Computed values

Crystal	Symmetry	Case	Theory	Remark	Result
Mg₆La₄CuAg	Fmm2	-	DFT-r2SCAN	without LO-TO splitting	top zone-centre optical mode 260 cm^-1
MgSiO3 post-perovskite	Cmcm	+2% uniaxial strain along [010], other dimensions held	SCAN+rVV10	-	ΔE vs. the undeformed cell 4.071 meV/atom; longitudinal stress in uniaxial tension (+) or compression (−) 8.613 GPa
Al₅PAs₃Sb	Imm2	-	r²SCAN+D3(BJ)-ATM	-	formation enthalpy -0.5 eV atom⁻¹
Ag₄Au₂In	Cm	-	optB86b-vdW	-	electronic DOS in a window of about ±0.4 eV centered on the Fermi energy 0.278 states/eV per atom